Computed values

crystal & symmetry & functional & interband ε2 (0.5 eV) & interband ε2 (0.75 eV) & interband ε2 (1 eV) & interband ε2 (1.25 eV) & interband ε2 (1.5 eV) & interband ε2 (2 eV) \\
\hline
Rh$_{6}$ZrMg$_{5}$ & Cmmm & r2SCAN & 64 & 41 & 23 & 15 & 16 & 17 \\